[HSE06] SnO2 [C2/m]: avg. distance from Sn to its 6 NNs = 2.074 angstrom
[HSE06] ordered Cd2Sn0.5Si0.5O4 [P2/m, no. 10]: avg. distance from Sn to its 6 NNs = 2.061 angstrom, avg. distance from Si to its 6 NNs = 1.875 angstrom
[r2SCAN+rVV10] PbSnSr2Br8 [C2/m, no. 12]: avg. distance from Sn to its 6 NNs = 3.000 angstrom, avg. distance from Pb to its 6 NNs = 3.042 angstrom
[r2SCAN+D3(BJ)] SnHfTa2Se8 [C2/m, no. 12]: avg. distance from Sn to its 6 NNs = 2.742 angstrom, avg. distance from Hf to its 6 NNs = 2.672 angstrom
[r²SCAN] HfSnO4 [C2/c]: avg. distance from Sn to its 6 NNs = 2.083 angstrom
[r2SCAN+D3(BJ)] Sn3GeS2Se6 [Pm]: avg. distance from Sn to its 6 NNs = 2.662 angstrom, avg. distance from Ge to its 6 NNs = 2.571 angstrom